Simulation summary

Within HSE06 + SOC, the Al₀.₆₈₇₅In₀.₃₁₂₅As–Mg₀.₈₇₅Cd₀.₁₂₅Se heterointerface, (110) orientation, at the in-plane lattice constant of InP (remark: this method failed a lab check: barrier for electrons) is found to have a conduction band offset ΔEc (positive if lower in Al0.6875In0.3125As) of 0.042 eV.
Within DFT (r2SCAN), the HfTl–amorphous SiO₂ interface (remark: a learned potential made the glass) is found to have a Φm,eff of 4.005 eV, a vacuum WF of the gate electrode with the dielectric removed of 3.971 eV and an ideal work of separation with unrelaxed surfaces of 0.193 J/m2.
Within DFT (r2SCAN), a LaH₂/InP(110) stack is found to have a specific interfacial energy of -0.77 J/m2.
Pt₃Si(101̄) on top of FeS₂(100) was studied in r²SCAN+rVV10, where its d_min (film–substrate) equals 2.22 Å and its potential step due to the interface dipole equals 0.73 eV.
Within DFT (r2SCAN), an YRh/F-terminated diamond(001) stack is found to have a specific interfacial energy of -2.99 J/m2.
Within r²SCAN with HSE06 band edges, a Ni₂Si/BP(001) stack (remark: this method failed a lab check: a barrier's change between two contacts on one III–V crystal; this method failed a lab check: a barrier's change between two nitrides or other such compounds on Si or Ge) is found to have an n-type Schottky barrier height of 1.42 eV and a p-type Schottky barrier height of 0.53 eV.
a vertical ZrNCl/PtSe₂ heterostructure of monolayers was studied in r²SCAN+rVV10, where its binding energy Eb equals 12.68 meV/Å², its interlayer distance equals 3.436 Å and its interface dipole barrier equals -0.102 eV.
PdSi on Si(001), with segregated Be was studied in r²SCAN with HSE06 band edges (remark: this method failed its lab check), where its n-type Schottky barrier height equals 0.63 eV and its p-type Schottky barrier height equals 0.49 eV.